non-crystalline InGaZnO4 formed by cooling at 3 kelvin per picosecond, In atom (bonded to 6 O; to 5 O without the defect; 2.85 Å from the defect) at interstitial H (charge +1; as a hydroxyl; nearest metals Zn at 2.3 Å, In at 2.7 Å, In at 2.7 Å, In at 2.8 Å and Zn at 3.0 Å) | r²SCAN (remark: not checked against measurements; a learned potential made the glass; without the cell's charged background, about 0.2 eV higher per unit of positive charge; with the core hole its sign may differ) | initial-state In 1s binding-energy shift (relative to its element's mean in the defect-free film): 0.63 eV | initial-state In 1s binding-energy shift (relative to the same atom without the defect): 0.08 eV